Calculated properties

transition-state theory with Eckart tunneling on ωB97M-V//ωB97X-D3(BJ) (ωB97X-V for some structures) predicts that the protolytic elimination of HCl from MoH2(O)Cl2 + H2 to form MoH3(O)Cl in the gas phase (remark: this method missed its lab check on rates) has a log10 of the per-collision reaction probability at 100 °C in the high-pressure limit of -22.4, a log10 of the per-collision reaction probability at 200 °C in the high-pressure limit of -18.5, a log10 of the per-collision reaction probability at 300 °C in the high-pressure limit of -15.9 and a log10 of the per-collision reaction probability at 400 °C in the high-pressure limit of -14.1.
rev-vdW-DF2 predicts that Ir(acac)3 adsorbed on Al-precovered Ir(211) (4.4 Al/nm²) (1.82 nm² cell, acac: acetylacetonate) has a Bader charge on the adsorbate (net) of -1.49 e, a Δφ on adsorption of -1.10 eV and a maximum harmonic vibrational wavenumber of the adsorbate of 3110 cm-1.
RPBE on rescaled rev-vdW-DF2 geometries gives Ir substituting for one Si atom at a depth of 3.2 Å in Si-terminated Mo3Si(110) (remark: the same calculation in rev-vdW-DF2 missed its lab check on pure metals) a substitution energy E_sub (Ir on the Si site, elemental solid reference states) of 0.98 eV.
r2SCAN on HSE06 geometries predicts that Ba on Hf's site next to N on O's site in monoclinic HfO2 (P21/c) (charge +2, spin 1/2, on the O site with 3 Hf at a mean 2.08 Å, about C1 symmetry, nucleus: O with 1 N at 1.36 Å, 2 Hf at 2.15 to 2.27 Å and 1 Ba at 2.54 Å, 1.36 Å from the atom with the most spin) has a ¹⁷O quadrupole coupling constant of -11.2 MHz and a Voronoi spin population of the atom of 0.140 electrons.
PBEsol predicts that a single Ti adatom at a triangular-microfacet step edge (B step) on the (0001) face of Mg (remark: the same calculation in r2SCAN+rVV10 missed its lab check on barriers; the adatom is metastable, as it's lower once it enters or rearranges the surface) has an Ea for hopping along the step foot of 0.102 eV.
r2SCAN gives the recoil ejection of Pt from the surface of bare Pt(111) (kick 25° from the outward normal at a random open azimuth to the Pt atom, which has 9 Pt-Pt bonds to the surface and is outermost, 0.80 nm² cell at 0 K) (remark: this method missed its lab check on differences between elements' cohesive energies; r2SCAN probably overstates the slab's magnetism) a vertical dissociation energy for removing a neutral platinum atom at fixed geometry of 7.06 eV.
r2SCAN predicts that the (Al_Hf–Y_Hf) defect complex in HfZrO4 (HZO) (#7) (polar orthorhombic phase, Hf and Zr in alternate (001) planes, charge -2, atom: O with 1 Al at 2.00 Å, 2 Zr at 2.08 to 2.22 Å and 1 Y at 2.45 Å, 2.0 Å from the defect) has a ground-state q_Bader(O) of -1.43 e and a change in O Bader charge relative to the perfect crystal of -0.09 e.
DLPNO-CCSD(T)/CBS//B3LYP-D4 plus ωB97M-V/SMD solvation predicts that the aqueous reaction H3PO4 + HfF3(NH2) → NH3 + P(O)(OH)2(OHfF3) (undissociated molecules at 1 mol/L in pure water, no explicit solvent) (remark: checked against only a few measurements) has a Gibbs free energy of reaction at 25 °C of -84.9 kJ/mol.
PBEsol on r2SCAN+rVV10 geometries predicts that Pb/Ta co-substituted rutile TiO2 (1 Pb and 2 Ta per 16 f.u., each replacing one Ti) (minimum-energy configuration among those examined, no residual stress, sp. gr. P1, rutile parent-cell axes (a ≤ b)) (remark: not checked against measurements; the rutile cell can't hold a distortion that may lower it) has a mean Born effective charge Z*aa of Pb of 3.44 e, a bb component of the Born effective charge tensor averaged over Pb sites of 3.43 e, a mean cc component of the Born effective charge tensor of Pb of 4.62 e, a mean Born effective charge Z*aa of O of -3.02 e, a bb component of the Born effective charge tensor averaged over O sites of -3.03 e and a mean cc component of the Born effective charge tensor of O of -3.58 e.
r2SCAN gives the (F_O–In_Ga) defect complex in β-gallium oxide (#12) (charge state +1, Ga site with 6 O neighbours at 1.94–2.07 Å and O site with 3 Ga neighbours at 1.84–1.94 Å) (remark: such values missed their lab check) an O 1s EB(defective) − EB(pristine) in the initial-state picture for an atom 2.2 Å from the defect centre of 0.65 eV, an initial-state chemical shift of the O 1s binding energy with respect to the defect-free host, averaged over 2 atoms located 2.4 Å from the center of the defect of 0.34 eV, an O 1s EB(defective) − EB(pristine) in the initial-state picture for an atom 2.5 Å from the defect centre of 0.31 eV, an O 1s EB(defective) − EB(pristine) in the initial-state picture for an atom 2.9 Å from the defect centre of 0.69 eV, an initial-state O 1s BE shift vs. pristine bulk (one atom at 3.1 Å from the defect center, lower-valued of 2 distinct environments there) of 0.42 eV and an initial-state O 1s core-level shift (CLS, binding-energy scale) from pristine bulk for one atom in the shell 3.1 Å from the defect center, higher in value of the shell's 2 site classes of 0.50 eV.
RPBE//r2SCAN+rVV10 predicts that the reaction Cl(g) → Cl(surface) on initially bare Ta(110), after adsorbing 13.0 Cl per nm² (0.92 nm² cell) (remark: r2SCAN+rVV10 missed its lab check) has an average reaction energy from zero to this coverage of -3.28 eV.
r2SCAN molecular dynamics gives a recoiling S atom in WS2 (tungsten disulfide) (2H, 3-fold W-coordinated, 150 atoms at 0 K, r2SCAN+rVV10 cell, knock-on direction ~3° off [0001], 47° off a bond direction, 0.2 Å miss distance to the S atom 3.1 Å downstream, E_PKA = 35.7 eV, one trajectory) (remark: may be off, as a trajectory didn't conserve energy well) an E_pot(t = 3.88 fs) − E_pot(perfect crystal) of 3.33 eV, an E_pot(t = 5.51 fs) − E_pot(perfect crystal) of 6.67 eV, an E_pot(t = 8.17 fs) − E_pot(perfect crystal) of 12.78 eV, an E_pot(t = 12.33 fs) − E_pot(perfect crystal) of 19.52 eV, an E_pot(t = 18.34 fs) − E_pot(perfect crystal) of 18.84 eV and an E_pot(t = 26.39 fs) − E_pot(perfect crystal) of 9.52 eV.
DLPNO-CCSD(T)/CBS//B3LYP-D4 plus ωB97M-V/SMD solvation predicts that Si-O bond breaking by acid hydrolysis (H3O⁺, aqueous) in the Si(OH)2F-OSi(OH)3 cluster model of SiO2 (no added explicit waters, c(etchant) = 1 mol dm⁻³, via an associative pathway) (remark: this method missed its lab check; with so few waters the barrier may be far off) has a Gibbs free energy barrier at 25 °C (largest rise from the reactants or any preceding minimum) of 97.7 kJ/mol and a log10(k_Eyring/s⁻¹) per bond at 25 °C with 1 mol/L etchant of -4.3.
PBE0-D3(BJ) on r2SCAN+rVV10 geometries gives the reaction W-O + HCl → W-Cl + H-O of one molecule with one W-O bond in amorphous WO3 (at one 1.7 Å bond picked for a low transition state, with the attacked W bonded to 5 O, and the leaving O to 1 W) (remark: a learned potential made the glass; its cells are open ones, with large voids; the attacked bond doesn't fully break) a computed E_LUMO − E_HOMO at Γ for the TS cell of 4.33 eV and a computed supercell band gap at Γ in the product state of 4.26 eV.
harmonic transition-state theory on RPBE//rev-vdW-DF2 predicts that the surface reaction MoF5(ads) + SiI3(ads) → MoF4(ads) + SiFI3(ads) on Si-terminated Mo5Si3(110) has a log10(kf/s⁻¹) at 200 °C, per site at unit coverages of 7.0, a log10(kf/s⁻¹) at 300 °C, per site at unit coverages of 8.1 and a log10(kf/s⁻¹) at 400 °C, per site at unit coverages of 9.0.
r2SCAN+rVV10 predicts that polar orthorhombic (Pca21) HfO2 with Mg on 3.12% of the cation sites and Nb on 6.25% of the cation sites (stress-free, one quasi-random Hf29Nb2MgO64 cell, single domain, axis 1 the long one and 3 along the polarization as counted from fluorite) (remark: not checked against measurements) has a d33 piezoelectric coefficient of -2.0 pm/V, a d31 piezoelectric coefficient of -3.2 pm/V, a d32 piezoelectric coefficient of -1.9 pm/V, a d15 piezoelectric coefficient of -2.8 pm/V, a d24 piezoelectric coefficient of 6.9 pm/V and an effective piezoelectric coefficient d33,f of a clamped film along c of -3.55 pm/V.
r2SCAN+rVV10 gives the band of the antisymmetric Si-C stretch of CH3 bonded to Si (mixed with the motion of the slab's own bonds; rock of CH3 bonded to Si; 2 modes per cell) at the reacting site before the step O-SiMe3* + HfCl4 → O-HfCl3* + SiMe3Cl (earlier: SiMe3(NMe2) binds at O-H and loses NMe2 as HNMe2) on alpha-cristobalite SiO2 (101) surface carrying 4.9 × 10¹⁴ single silanols/cm² (cell area 1.6 nm²) (remark: not checked against measurements; less sure, as it couples to atoms that were held) an infrared band strength per cell for out-of-plane polarisation of 0.4 km/mol.
r2SCAN gives an O atom (bonded to 2 In and 2 Ga; 3.35 Å from the defect) at an O vacancy (charge +2; the missing O was bonded to 1 In, 1 Ga and 2 Zn; nearest metals In at 2.2 Å, Zn at 2.3 Å, Ga at 2.5 Å, Zn at 2.6 Å and In at 3.6 Å) in In-Ga-Zn oxide (amorphous, 3:2:1 metal atomic ratio) (remark: not checked against measurements; a learned potential made the glass; includes a lasting rearrangement of the glass; without the cell's charged background, about 0.2 eV higher per unit of positive charge; with the core hole its sign may differ) an initial-state ΔBE(O 1s) vs. the O mean in the defect-free film of 1.03 eV and an O 1s binding energy shift in the initial-state approximation, relative to the same atom without the defect of -0.32 eV.
r2SCAN gives Si on B's site next to a vacancy of N in h-BN (P63/mmc) (at the measured lattice, charge -2, atom: N with 2 B at 1.42 Å and 1 Si at 1.96 Å, 2.0 Å from the defect) a ground-state q_Bader(N) of -2.20 e and a change in N Bader charge relative to the perfect crystal of 0.02 e.
r2SCAN predicts that an O atom (bonded to 1 Ga and 3 Zn; 3.70 Å from the defect) at interstitial H (charge +1; as a hydroxyl; nearest metals Zn at 2.4 Å, Zn at 2.4 Å, Zn at 2.5 Å, In at 2.8 Å and Ga at 2.8 Å) in amorphous In-Ga-Zn oxide (In:Ga:Zn = 1:3:6) (remark: not checked against measurements; a learned potential made the glass; includes a lasting rearrangement of the glass; without the cell's charged background, about 0.2 eV higher per unit of positive charge; with the core hole its sign may differ) has an initial-state ΔBE(O 1s) vs. the O mean in the defect-free film of 0.06 eV and an O 1s binding energy shift in the initial-state approximation, relative to the same atom without the defect of 0.17 eV.
r2SCAN+rVV10 gives a cluster of 2 tungsten atoms on bare Si0.5Ge0.5(100) p(2×2) with buckled (asymmetric) dimers (lowest-energy motif found, surface reactions not excluded) (remark: this method missed its lab check; it reacts with the surface, and a lower structure may well be missing) a formation energy per atom relative to the bulk metal of 2.24 eV and a mean adsorption energy per atom relative to free atoms (positive = exothermic) of 6.12 eV.
r2SCAN+rVV10//rev-vdW-DF2 gives Al/Ru-terminated RuAl(110) with adsorbed HCN (remark: the same calculation in rev-vdW-DF2 missed its lab check; the slab's lower magnetic state isn't used) an adsorption energy ΔE_ads (exothermic negative) of -2.58 eV and a formation energy taking CH4(g), NH3(g) and H2(g) as reference states of 1.00 eV.
r2SCAN+rVV10 on rescaled rev-vdW-DF2 geometries predicts that Sb substituting for one Ru atom at a depth of 4.4 Å in Ru(10-11) (remark: the same calculation in rev-vdW-DF2 missed its lab check on pure metals) has an E_form(Sb_Ru) with respect to SbH3(g) − 3/2 H2(g) and solid Ru of -0.54 eV.
HSE06 gives N on P's site next to Si on Ga's site in zinc-blende GaP (F-43m) (in its lowest form at each charge) (remark: not checked against measurements) a ΔE^f (q = 0, hydrostatic, ΔV/V0 = -1.5%) of -207 meV, a ΔE^f (q = 0, hydrostatic, ΔV/V0 = +1.5%) of 196 meV, an E_f(ε) − E_f(0) for charge state q = 0, biaxial strain ε = -2% in the (001) plane, most favorable orientation of -358 meV, an E_f(ε) − E_f(0) for charge state q = 0, biaxial strain ε = +2% in the (001) plane, most favorable orientation of 266 meV and a change in defect formation energy at -1% strain under uniaxial stress along [110] for charge state 0, most favorable orientation of -83 meV.